{"compound": "bilayer of GaSe-type GaInSe2 (Se-In-Ga-Se from the bottom) on GaSe-type GaInSe2 (Se-Ga-In-Se from the bottom) sliding from AbbA BccB to AbbA CaaC stacking", "system": "stacking notation starts at the bottom, capitals mark anions", "method": "r²SCAN+rVV10", "remark": "not checked against measurements", "areal sliding energy barrier [meV/Å²]": 1.132, "monolayer 2D elastic constant C11 [N/m]": 68.9, "monolayer 2D elastic constant C12 [N/m]": 18.4}